Calculated properties

Calculations on the gas-phase reaction MgEt2 → MgEt + Et with ωB97M(2)//PBE0-D3(BJ) (remark: not checked against measurements) yield a bond dissociation enthalpy (BDE) at 298 K of 231.8 kJ/mol.
With ωB97M(2)//PBE0-D3(BJ), we obtain for the gas-phase reaction CoCp(CO)(N2) → CoCp(CO) + N2 (remark: this method missed its lab check; far from the other functionals; a ground state's spin is unsure) a bond dissociation enthalpy (BDE) at 298 K of 170.1 kJ/mol.
Calculations on the gas-phase reaction In(NH2)2(NMe2) → In(NH2)(NMe2) + NH2 with r2SCAN-D4//PBE0-D3(BJ) (remark: not checked against measurements) yield a bond dissociation enthalpy (BDE) at 298 K of 263.3 kJ/mol.
With PBE0-D3(BJ), we obtain for the gas-phase reaction ReBr(CO)5 → ReBr(CO)4 + CO (remark: not checked against measurements) a bond dissociation enthalpy (BDE) at 298 K of 134.8 kJ/mol and a ΔS_rxn at 298 K and 1 bar of 160 J/(mol K).
With r2SCAN-D4//PBE0-D3(BJ), we obtain for the gas-phase reaction BHBr2 → BHBr + Br (remark: not checked against measurements) a bond dissociation enthalpy (BDE) at 298 K of 419.2 kJ/mol.
Calculations on the gas-phase reaction Si(NMe2)3(OMe) → Si(NMe2)3 + OMe with CCSD(T)//PBE0-D3(BJ) (remark: not checked against measurements) yield a bond dissociation enthalpy (BDE) at 298 K of 511.5 kJ/mol.
Calculations on the gas-phase reaction AlMe2(SiMe3) → AlMe2 + SiMe3 with ωB97M-V//PBE0-D3(BJ) (remark: not checked against measurements) yield a bond dissociation enthalpy (BDE) at 298 K of 293.1 kJ/mol, a Gibbs free energy of reaction at 298 K and 1 bar of 250 kJ/mol, a Gibbs free energy of reaction at 500 K and 1 bar of 218 kJ/mol and a Gibbs free energy of reaction at 700 K and 1 bar of 187 kJ/mol.
With PBE0-D3(BJ), we obtain for the gas-phase reaction Pt(CO)3(PH3) → Pt(CO)2(PH3) + CO (remark: not checked against measurements) a bond dissociation enthalpy (BDE) at 298 K of 74.6 kJ/mol and a ΔS_rxn at 298 K and 1 bar of 173 J/(mol K).
Calculations on the gas-phase reaction BH3(NCMe) → BH3 + MeCN (NCMe: acetonitrile) with CCSD(T)//PBE0-D3(BJ) yield a bond dissociation enthalpy (BDE) at 298 K of 76.9 kJ/mol.
With ωB97M-V//PBE0-D3(BJ) in PySCF, we obtain for the gas-phase reaction GeMe3F → GeMe3 + F a bond dissociation enthalpy (BDE) at 298 K of 565.9 kJ/mol.
With ωB97M-V//PBE0-D3(BJ), we obtain for the gas-phase reaction Ru(C2H4)(CO)4 → Ru(C2H4)(CO)3 + CO (remark: this method missed its lab check) a bond dissociation enthalpy (BDE) at 298 K of 138.5 kJ/mol, a Gibbs free energy of reaction at 298 K and 1 bar of 91 kJ/mol, a Gibbs free energy of reaction at 500 K and 1 bar of 57 kJ/mol and a Gibbs free energy of reaction at 700 K and 1 bar of 24 kJ/mol.
Calculations on the gas-phase reaction Ta(OtBu)5 → Ta(OtBu)4 + OtBu with r2SCAN-D4//PBE0-D3(BJ) (remark: not checked against measurements) yield a bond dissociation enthalpy (BDE) at 298 K of 397.1 kJ/mol.
Calculations on the gas-phase reaction BiH2(NHtBu) → BiH2 + NHtBu with CCSD(T)//PBE0-D3(BJ) (remark: not checked against measurements) yield a bond dissociation enthalpy (BDE) at 298 K of 194.0 kJ/mol.
With ωB97M(2)//PBE0-D3(BJ), we obtain for the gas-phase reaction Mg(acac)2(NCMe) → Mg(acac)2 + MeCN (NCMe: acetonitrile, acac: acetylacetonato) (remark: not checked against measurements) a bond dissociation enthalpy (BDE) at 298 K of 28.8 kJ/mol.
With r2SCAN-D4//PBE0-D3(BJ), we obtain for the gas-phase reaction GaMe2(NHiPr) → GaMe2 + NHiPr (remark: not checked against measurements) a bond dissociation enthalpy (BDE) at 298 K of 342.6 kJ/mol.
With ωB97M(2)//PBE0-D3(BJ), we obtain for the gas-phase reaction SeF → Se + F a bond dissociation enthalpy (BDE) at 298 K of 332.4 kJ/mol.
Calculations on the gas-phase reaction MoF2Cl3 → MoF2Cl2 + Cl with CCSD(T)//PBE0-D3(BJ) yield a bond dissociation enthalpy (BDE) at 298 K of 216.0 kJ/mol.
Calculations on the gas-phase reaction GaMe2(SiCl3) → GaMe2 + SiCl3 with ωB97M(2)//PBE0-D3(BJ) (remark: not checked against measurements) yield a bond dissociation enthalpy (BDE) at 298 K of 306.4 kJ/mol.
With ωB97M(2)//PBE0-D3(BJ), we obtain for the gas-phase reaction ZrCl3(SMe) → ZrCl3 + SMe (remark: not checked against measurements) a bond dissociation enthalpy (BDE) at 298 K of 346.4 kJ/mol.
With ωB97M-V//PBE0-D3(BJ), we obtain for the gas-phase reaction AlMe3(C2H4) → AlMe3 + C2H4 (remark: this method missed its lab check; a ligand is only loosely held) a bond dissociation enthalpy (BDE) at 298 K of 32.4 kJ/mol, a Gibbs free energy of reaction at 298 K and 1 bar of -10 kJ/mol, a Gibbs free energy of reaction at 500 K and 1 bar of -37 kJ/mol and a Gibbs free energy of reaction at 700 K and 1 bar of -63 kJ/mol.
Calculations on the gas-phase reaction TaCl4(NH2) → TaCl4 + NH2 with ωB97M(2)//PBE0-D3(BJ) (remark: not checked against measurements) yield a bond dissociation enthalpy (BDE) at 298 K of 360.4 kJ/mol.
With ωB97M(2)//PBE0-D3(BJ), we obtain for the gas-phase reaction W(tBu)F5 → WF5 + tBu a bond dissociation enthalpy (BDE) at 298 K of 183.6 kJ/mol.
With CCSD(T)//PBE0-D3(BJ), we obtain for the gas-phase reaction ZnMe(OCH2CF3) → ZnMe + OCH2CF3 (remark: not checked against measurements) a bond dissociation enthalpy (BDE) at 298 K of 410.1 kJ/mol.
Calculations on the gas-phase reaction Pb(OH)3 → Pb(OH)2 + OH with CCSD(T)//PBE0-D3(BJ) (remark: not checked against measurements) yield a bond dissociation enthalpy (BDE) at 298 K of 77.7 kJ/mol.